When the (010) surface of HfSiO4 [Cmmm] (9.8 Å film) is calculated with HSE06@PBE, the VBM depth below vacuum is 8.11 eV. When the ordered ZnSe₀.₅Te₀.₅(11-20) surface [P3m1] (8.4 Å thick) is calculated with GGA-PBE, the VBM depth below vacuum is 5.54 eV. We ran DFT-LDA on a sheet of Tl2Ti2AsPSe10 [Cm] (2 layers) and found that its VBM depth below vacuum is 5.87 eV. We ran GGA-PBE on a 2D form of ordered GeSe₀.₅S₀.₅ and found that its VBM depth below vacuum is 4.67 eV.